formula  space group  case  method  remark  result
monoclinic RhRu₂ (001)  C2/m  6.1 Å thick film  SevenNet-0 (machine-learned potential)  -  surface energy 2.33 J/m2
hexagonal C₂MnNb (101̄0)  P6₃/mmc  7.3 Å thick film  r²SCAN  doubtful  near-Fermi-level density of states (DOS, window half-width ≈ 0.2 eV) 0.484 states/eV per atom